Formula; Space group; System; Functional; Remark; Result
free-standing wurtzite (P6_3mc) AlN(10-10) slab with 6 cation layers; -; 2×1 surface unit cell, area 31 Å², H2O adsorbed on both sides, 4 on each; r2SCAN+rVV10; "not checked against measurements; sensitive to the arrangement of H; the k-mesh can miss a band edge"; "ionisation energy (mean of both faces) 5.83 eV; electron affinity (mean of both faces) 2.12 eV; calculated band gap (counting any surface states) 3.71 eV"
bare Ru(0001) slab; -; "surface Ru atom (bonded to 9 Ru, and to F of the adsorbate; level with the adsorbate-free surface's top heavy atom; one of 4 alike) beside intact adsorbed WF6, 0.99 nm⁻² coverage"; r2SCAN on r2SCAN+rVV10 geometries; -; "Bader charge of Ru (ground state) 0.15 e; Bader charge of Ru (with the core hole, counting its charge) -0.14 e; range of the initial-state Ru 3d5/2 shifts over the like atoms (highest less lowest) 0.13 eV"
gas-phase reaction Al(C2H5)2(CH3) → Al(C2H5)(CH3) + C2H5; -; -; a collision-limit estimate on PBE0-D3(BJ) with Lindemann falloff; not checked against measurements; log10 of an upper bound on the rate constant in s⁻¹ (300 °C, in 100 Pa of N2) -8.0
Rh–Rh pair (neutral atoms, isolated); -; ΔE = E_pair − ΣE_atom, lowest electronic state identified; scalar-relativistic r2SCAN; not checked against measurements; "interaction energy (0.8 Å apart) 550.0 eV; interaction energy (0.9 Å apart) 321.2 eV; interaction energy (1 Å apart) 192.0 eV; interaction energy (1.1 Å apart) 116.5 eV; interaction energy (1.2 Å apart) 71.05 eV; interaction energy (1.3 Å apart) 43.14 eV"
CHCHCHCHCHCHCC adsorbed on Cu(111); -; -; RPBE//rev-vdW-DF2; the same calculation in rev-vdW-DF2 missed its lab check; formation energy (against CH4(g) and H2(g)) 14.01 eV
Al2SiO5 glass; -; from 5 simulation cells, each containing 112 atoms; r2SCAN on r2SCAN+rVV10 geometries; a learned potential made the glass; calculated median gap at Γ with tail states 4.60 eV
amorphous Ta2O5 surface with an OH density of 4.7 nm⁻²; -; "reaction Ru(tmm)(CO)3 → Ru(tmm)(CO)2* + CO (Ru(tmm)(CO)3 = tricarbonyl(trimethylenemethane)ruthenium) at a full inhibitor layer of acetylacetone (enol) (bound by Hacac + OH* → C5H7O2* + H2O; 3.1 per nm²), less one molecule per cell,, surface cell area 1.27 nm²"; HSE06-D3(BJ)//r2SCAN+rVV10; "not checked against measurements; one patch of a glass that a learned potential made; the slab has a lower form"; "reaction energy (from the separated reactants to the adsorbed products) 0.35 eV; reaction energy (from the separated reactants to the separated products) 0.53 eV"
HCOOH adsorbed on dried amorphous SiO2, with strained, exposed Si and 1.4 free OH per nm²; -; coverage 0.69 per nm², intact; rev-vdW-DF2//r2SCAN+rVV10; "the same calculation in r2SCAN+rVV10 missed its lab check; one small patch, and a learned potential made the glass; the surface is metastable, as it has a lower form; at best metastable, as a reacted form is lower in r2SCAN+rVV10"; adsorption energy (negative if bound) -0.87 eV
gas-phase formation of CoH(CO)3 and SiHCl2CH2CHCH2 from Co(CH2CHCH2)(CO)3 and SiH2Cl2 via ligand exchange; -; -; transition-state theory with Eckart tunneling on ωB97M-V//ωB97X-D3(BJ); "not checked against measurements; part of the path wasn't followed, so the barrier may be higher"; "log10 of the rate constant in cm³ molecule⁻¹ s⁻¹ (100 °C, high-pressure limit) -29.1; log10 of the rate constant in cm³ molecule⁻¹ s⁻¹ (200 °C, high-pressure limit) -26.1; log10 of the rate constant in cm³ molecule⁻¹ s⁻¹ (300 °C, high-pressure limit) -24.2; log10 of the rate constant in cm³ molecule⁻¹ s⁻¹ (400 °C, high-pressure limit) -22.8"
InGaZnO4 in the amorphous phase; -; "Zn atom (bonded to 4 O; to 5 O without the defect; 3.73 Å from the defect) at interstitial H (charge +1; as a hydroxyl; nearest metals Ga at 2.3 Å, In at 2.7 Å, In at 2.8 Å, Ga at 2.8 Å and In at 3.0 Å)"; LAK on r2SCAN geometries; "such values missed their lab check; a learned potential made the glass"; quadrupole coupling C_Q of ⁶⁷Zn -29.8 MHz
NH2/OH/NH-terminated amorphous Si2N2O (1.7, 3.4 and 3.4 groups/nm², respectively); -; "reaction O-H* + Hf(NMe2)4 → O-Hf(NMe2)3* + HNMe2 (with further changes of bonds; Hf(NMe2)4 = tetrakis(dimethylamido)hafnium), surface cell area 1.18 nm²"; rev-vdW-DF2//r2SCAN+rVV10; "r2SCAN+rVV10 missed its lab check on barriers; its edge-sharing tetrahedra may be unusually reactive; one patch of a glass that a learned potential made; the slab has a lower form"; "transition-state energy (relative to the separated reactants) -1.14 eV; largest barrier from a minimum on the path itself 0.18 eV"
In-Ga-Zn oxide (amorphous, 2:2:1 metal atomic ratio); -; "O atom (bonded to 2 In and 1 Ga; to 3 In and 1 Ga without the defect; 1.78 Å from the defect) at interstitial H (charge -1; as a hydroxyl; nearest metals In at 2.6 Å, In at 2.6 Å, In at 2.7 Å, Ga at 2.8 Å and In at 2.8 Å)"; r²SCAN; "such values missed their lab check; a learned potential made the glass; it may ionize in a larger cell; metals trap two of the electrons, and in HSE06 such forms are almost never as stable as charge +1"; "quadrupole coupling C_Q of ¹⁷O 4.03 MHz; field-gradient asymmetry η 0.44"
orthorhombic Ru2Si; Pnma; free-standing (010) nanofilm (thickness 0.4 nm), 2 ML thick; RPBE on rescaled r2SCAN geometries; not checked against measurements; "excess energy over the bulk crystal (0 K) 0.836 eV/atom; excess energy per nominal surface area (0 K) 2.02 J/m²"
ionizing electron–MgH(OH) collision producing MgH + OH⁺ + 2e in the gas phase; -; -; B2GP-PLYP-D3(BJ)//ωB97X-D3(BJ); not checked against measurements; thermochemical threshold energy at 0 K 17.66 eV
h-BN; P63/mmc; Mo_i center; DD-RSH-CAM; -; "distance from the Mo atom to its nearest neighbour, N (charge +3) 2.24 Å; distance from the Mo atom to its nearest neighbour, N (charge +2) 2.25 Å; distance from the Mo atom to its nearest neighbour, N (charge +1) 2.27 Å; distance from the Mo atom to its nearest neighbour, B (charge 0) 2.28 Å; distance from the Mo atom to its nearest neighbour, B (charge -2) 2.20 Å"
B1 MgO with 4 substitutional Be on the Mg sublattice per 16-formula-unit supercell; -; one quasi-random cell, (001) film at 0% biaxial strain, space group P1, pseudocubic axes a ≤ b, single domain at 0 K and fixed strain; r2SCAN+rVV10 with PBEsol's Born charges and ε∞; "not checked against measurements; r2SCAN+rVV10 missed a lab check of how strain shifts anatase's soft mode; r2SCAN+rVV10 misses the rise in permittivity seen in real (Be,Mg)O films"; "polarization induced by 1 MV/cm (normal to the film, in the softer sense) 0.79 μC/cm²; energy density stored at 1 MV/cm (normal to the film, in the softer sense) 0.40 J/cm³"
hydroxylated m-ZrO2(-111) with 4.5 bridging OH/nm²; -; "reaction [C4H8O]H* + HfCl4 → [C4H8O]HfCl3* + HCl at a full inhibitor layer of butanal (bound by butanal + H* → C4H9O*; 3.0 per nm²), 1.33 nm² surface unit cell, gas-phase pressure of 10 Pa"; transition-state theory on ωB97M-V//r2SCAN+rVV10; "not checked against measurements; an unconfirmed saddle; with estimated vibrations"; "Arrhenius activation energy of the reaction from the adsorbed state (250 °C) 0.37 eV; log10 of the rate constant of the reaction from the adsorbed state in s⁻¹ (250 °C) 9.5; log10 of the reaction probability per collision (250 °C) 0.0"
bare (100) face of TiN; -; O atom (bonded to S) of intact adsorbed MeSO3H, 0.86 nm⁻² coverage; PBEsol ΔSCF on r2SCAN+rVV10 geometries; "not checked against measurements; at best metastable, as a reacted form is lower; the hole is probably overscreened in this small cell; a charge-transfer final state, so the main line may lie higher"; core-level O 1s binding-energy shift (relative to O bonded to S in gaseous MeSO3H, after adding the adsorbate-free surface's work function) -1.77 eV
the gas-phase reaction V(OH)4 → V(OH)3 + OH; -; -; PBE0-D3(BJ); not checked against measurements; "bond dissociation enthalpy at 298 K 373.2 kJ/mol; reaction entropy at 298 K and 1 bar 179 J/(mol K)"
the gas-phase dissociation HiPr-amd⁺ → (CH3)2CHNHC(CH3)NC(CH3)2 + H⁺; -; parent molecule: N,N'-diisopropylacetamidine; ωB97M-V//ωB97X-D3(BJ); not checked against measurements; dissociation energy at 0 K 9.55 eV
the gas-phase reaction MoOF4 + cyclo[CH2SiH2CH2SiH2] → MoO(CH2SiH2CH2SiH2F)F3; -; "second reactant: a molecular model of a carbosilane ring of two Si; surface modeled: a low-k organosilicate"; CCSD(T)//ωB97X-D3(BJ) (ωB97X-V for some structures); "not checked against measurements; its basis overbinds saddles with such heavy atoms, so the barrier is probably too low"; activation enthalpy at 298 K (from separated reactants, singlet path) 76.9 kJ/mol
charge-compensated Er-doped tetragonal HfO2 (P42/nmc) with Er on 18.8% of cation sites and vacancies on 4.69% of O sites; -; zero external stress, random alloy modelled by one Hf26Er6O61 SQS; GGA-PBEsol; "not checked against measurements; the tetragonal cell is distorted, and is tetragonal only on average; nearer to cubic than to tetragonal"; "shortest edge of the pseudocubic cell 5.097 Å; middle edge of the pseudocubic cell 5.108 Å; longest edge of the pseudocubic cell 5.127 Å"
reaction Ir(MeCp)(cod)* + O* → Ir(cod)* + cyclo[C(CH3)(O)CHCHCHCH]* on Ir(211) precovered with 7.7 O per nm²; -; 1.82 nm² cell, cod: 1,5-cyclooctadiene; harmonic transition-state theory on rev-vdW-DF2; "this method missed its lab check on clean surfaces' barriers; an adsorbed state may be short-lived; the path may rise further; the barrier may be too low, as DFT didn't follow the whole path; only an estimate, as no saddle converged; may be too fast, as any rise to the separated fragments isn't counted"; "log10 of the forward rate constant in s⁻¹ (200 °C, per site at unit coverages) -13.0; log10 of the forward rate constant in s⁻¹ (300 °C, per site at unit coverages) -8.9; log10 of the forward rate constant in s⁻¹ (400 °C, per site at unit coverages) -6.1"
the gas-phase reaction P(SiMe3)3 → P(SiMe3)2 + SiMe3; -; -; CCSD(T)//PBE0-D3(BJ); -; bond dissociation enthalpy at 298 K 332.3 kJ/mol
the aqueous cleavage of the Ge-O bond of Ge(OH)3-OGe(OH)3 (a cluster model of GeO2) by HCl; -; 3 further explicit waters, etchant at 1 mol/L, its parts already together, associative path; B3LYP-D4/C-PCM; this method missed its lab check; Gibbs energy rise at 25 °C (between the two points that set ωB97M-V's barrier) 11.3 kJ/mol
Os⁻ + S channel of DEA to gaseous OsS; -; -; r2SCAN-D4//ωB97X-D3(BJ); "not checked against measurements; includes a large, rough spin-orbit shift"; thermochemical threshold energy at 0 K 3.14 eV
Al on Hf's site in a stack of monoclinic HfO2(010) between W(110) electrodes; -; 10.5 Å from the electrode's outer plane at interface 1, in the monoclinic HfO2, at a site bonded to 7 O, 9.4×10¹³ per cm²; LAK; "one site in one model; not checked against measurements"; formation energy at the electrode's Fermi level (against fcc Al and hcp Hf) 2.19 eV
an O vacancy near the interface of SiO2 on Si(001); -; 0.0 Å into the Si from interface 1, total charge +1, reaction: Si-H-Si → Si-Si + H on a nearby anion; r²SCAN; "one path at one site in one model; more than one step, with one saddle converged; only H's modes are counted; not checked against measurements"; "zero-point correction to the forward barrier (with hydrogen) -0.123 eV; zero-point correction to the forward barrier (with deuterium) -0.087 eV; zero-point correction to the reverse barrier (with hydrogen) -0.185 eV; zero-point correction to the reverse barrier (with deuterium) -0.131 eV; zero-point correction to the reaction energy (with hydrogen) 0.062 eV; zero-point correction to the reaction energy (with deuterium) 0.044 eV"
loss of one H atom from adsorbed CH3N(CH2)NH2 to the Co(0001) surface, leaving CH3N(CH)NH2* and H*; -; -; optB88-vdW//rev-vdW-DF2; the same calculation in rev-vdW-DF2 missed its lab check; activation barrier from the adsorbed reactant 0.60 eV
Ru(OH)2 + OH⁺ product channel in the gas-phase dissociation of Ru(OH)3⁺; -; -; ωB97M-V//ωB97X-D3(BJ); not checked against measurements; dissociation energy at 0 K 7.41 eV
tin on the Ni sublattice at the Σ3 (112)[1-10] symmetric tilt grain boundary in NiAl with the CsCl structure; -; GB solute coverage = 1.24 atoms nm⁻²; RPBE; not checked against measurements; segregation energy from the same sort of site in bulk NiAl (negative if bound) (most stable site) -0.67 eV
H-covered AlN(0001)-2×2 with N adatoms; -; neutral In atom on Al's site, cell area 1.00 nm²; r2SCAN+rVV10; -; "mean length of the In atom's bonds to the host (in the top atomic layer (a covered site)) 2.12 Å; mean length of the In atom's bonds to the host (in the top atomic layer (a site that bears an adatom)) 2.17 Å; mean length of the In atom's bonds to the host (in the third atomic layer) 2.18 Å; mean length of the In atom's bonds to the host (in the fifth atomic layer) 2.10 Å"